Computed values

r2SCAN+U+rVV10 and HSE06 gives trigonal FeCl3 (ferric chloride) in No. 149 (remark: signs depend on the cell's orientation) a piezoelectric stress coefficient e14 of 0.00 C/m2 and a piezoelectric stress coefficient e22 of 0.00 C/m2.
r2SCAN gives rhombohedral AlMg2BiO6 in No. 146 (remark: without LO-TO splitting) a highest-frequency Γ mode without LO–TO splitting of 660 cm-1.
HSE06 + spin-orbit coupling gives electrons in the conduction band of orthorhombic calcium metaplumbate a thermopower S with 1e+18 carriers/cm³ at 300 K of -380 μV K⁻¹, a thermopower S with 1e+19 carriers/cm³ at 300 K of -192 μV K⁻¹ and a thermopower S with 1e+20 carriers/cm³ at 300 K of -59 μV K⁻¹.
HSE06 + spin-orbit coupling predicts that electrons in the conduction band of orthorhombic InBi3S6 in No. 36 has a (PF/τ)_max (300 K) of 7.1 ×10¹⁰ W/(m K² s), a (PF/τ)_max (600 K) of 15 ×10¹⁰ W/(m K² s) and a (PF/τ)_max (900 K) of 21 ×10¹⁰ W/(m K² s).
r2SCAN+rVV10 gives orthorhombic Ba3SeS2 in No. 71 a centroid of the Ba-projected phonon DOS of 88 cm-1, a centroid of the Se-projected phonon DOS of 115 cm-1 and a centroid of the S-projected phonon DOS of 172 cm-1.
r2SCAN + spin-orbit coupling predicts that electrons in Ag2MgGaF7 in Imma has a (PF/τ)_max (300 K) of 3.1 ×10¹⁰ W/(m K² s), a (PF/τ)_max (600 K) of 8.5 ×10¹⁰ W/(m K² s) and a (PF/τ)_max (900 K) of 15 ×10¹⁰ W/(m K² s).
r2SCAN gives rhombohedral Al2CaSb2O7 in No. 155 a Fröhlich α (electrons) of 3.07, an E_b (electron polaron) of 176 meV, a hole Fröhlich coupling constant of 4.21, a hole-polaron binding energy E_b of 243 meV and a mean LO phonon frequency ω_LO of 54 meV.
PBEsol + spin-orbit coupling gives cubic InHfCu2 in No. 225 a superconducting Tc (mu* = 0.10) of 0.00 K and a superconducting Tc (mu* = 0.16) of 0.00 K.
HSE06 predicts that the hafnium 4f7/2 core state in monoclinic HfSe3 (hafnium triselenide) in No. 11 has a binding energy E_B (E_VBM = 0) of 15.13 eV.
r2SCAN + spin-orbit coupling gives electrons in the conduction band of trigonal Sr2H3I in No. 164 a thermopower S with 1e+18 carriers/cm³ at 900 K of -778 μV K⁻¹, a thermopower S with 1e+19 carriers/cm³ at 900 K of -580 μV K⁻¹, a thermopower S with 1e+20 carriers/cm³ at 900 K of -382 μV K⁻¹ and a thermopower S with 1e+21 carriers/cm³ at 900 K of -190 μV K⁻¹.
HSE06 gives orthorhombic NaO3 (sodium ozonide) in No. 44 an electronic contribution to the dielectric constant of 2.32, a real part of the refractive index of 1.52, a double refraction of 0.416, an optical reflectivity at photon energies below E_g of 0.043 and a high-frequency polarizability α_∞ of 3.77 Å³ per formula unit.
r2SCAN predicts that orthorhombic BaSi2O5 (barium disilicate) in No. 62 (remark: without LO-TO splitting) has a highest-frequency Γ mode without LO–TO splitting of 1174 cm-1.